First-principles data

## RaPdAs2 (Cmcm, no. 63)
anisotropic Eliashberg theory in PBEsol results
critical temperature within the anisotropic Migdal–Eliashberg formalism: 0.9 K

## Cs2V4O11 (Pmm2, no. 25)
r2SCAN meta-GGA results
enthalpy of formation: -2.55 eV per atom

## CdSeO3 (R-3, no. 148)
r2SCAN+rVV10 results
computed band-gap energy: 3.12 eV

## Ca3S2Br2 (R-3m, no. 166)
r2SCAN+rVV10 results
net magnetization: 0.00 μ_B/atom

## SbSeI (Pnma, no. 62)
optB86b-vdW results
density ρ: 5.72 g cm⁻³
ΔE vs. competing phases: -38 meV atom⁻¹
experiment: density 5.88 g/cm³ (298 K, X-ray)

## Sb2SiO5 (P21/c)
DFT (PBEsol) results
net magnetization: 0.00 μ_B/atom

## SnS (Ama2, no. 40)
rev-vdW-DF2 results
enthalpy of formation: -0.53 eV per atom
experiment: SnS (Pnma): formation enthalpy -100 kJ/mol (298 K)

## MoP2 (P6_3/mmc, no. 194)
r2SCAN meta-GGA results
net magnetization: 0.00 μ_B/atom

## Cu2ScInO4 (R-3m, no. 166), temperature: 300
PET-MAD, anharmonic (SCPH), on a structure that the potential relaxed and DFT didn't results
lowest static phonon frequency in the supercell at room temperature (SCPH, machine-learned potential): 25 cm⁻¹
lowest static phonon frequency among unit-cell-doubling modes at room temperature from SCPH using a machine-learning interatomic potential: 25 cm⁻¹
static frequency of the lowest Γ-point optical phonon, if polar, at room temperature from SCPH with a machine-learned potential: 45 cm⁻¹
anharmonicity measure σ^A at room temperature (SCPH, MLIP): 0.23
vibrational contribution to the free energy at room temperature by SCPH with a machine-learned force field (MLFF): 24.4 meV atom⁻¹
dynamical stabilization temperature (SCPH, machine-learned potential): 0.0 K

## MgNiSb (Pnma, no. 62)
r2SCAN meta-GGA results
α_sol (flat surface): 51 %
localised surface plasmon Q factor (−ε1/ε2) for 633 nm light: 0.00
reflectance at 633 nm: 34 %
light transmittance τv of a layer of thickness 10 nm under daylight illumination: 42 %
ΔR between polarizations at 633 nm: 4 points
a* − b*: 12

## Mg6AuPb2 (P-62m, no. 189)
r2SCAN meta-GGA results
enthalpy of formation: -0.27 eV per atom

## Na4TlSe (Cmcm)
DFT (PBE) results
atomic volume: 28.2 Å3/atom

## HgICl (Pmc21)
r2SCAN+D4 results
density ρ: 5.89 g cm⁻³
ΔE vs. competing phases: 39 meV atom⁻¹

## K2LiGaF6 (P4/mmm, no. 123)
r2SCAN meta-GGA results
enthalpy of formation: -3.07 eV per atom

## HfTcH (P4/mmm, no. 123)
DFT (PBEsol) results
atomic volume: 12.2 Å3/atom

## MgRh5Hg2B2 (P4/mbm, no. 127)
r2SCAN meta-GGA results
enthalpy of formation: -0.21 eV per atom